Calculated properties

Within r²SCAN, vacancy-mediated potassium diffusion in RuTi (space group Pm-3m) (substitutional on the Ti site, paired with V_Ti) is found to have a Bader charge of K (in the lowest state) of 0.49 e, a magnetic moment of K (in the lowest state) of 0 μB, a relaxation volume (in the lowest state) of 4.2 Å³, a shortest K-Ru distance (in the lowest state) of 2.68 Å and a shortest K-Ti distance (in the lowest state) of 3.11 Å.

an extra K atom in amorphous TiB2 (relaxed from the largest voids, mean over sites) was studied in r²SCAN (remark: a learned potential made the glass), where its Bader charge of K (at the easiest hop's saddle) equals 0.47 e, its Bader volume of K (at the easiest hop's saddle) equals 13.2 Å³, its magnetic moment of K (at the easiest hop's saddle) equals 0 μB and its distance from K to its nearest atom (at the easiest hop's saddle) equals 2.34 Å.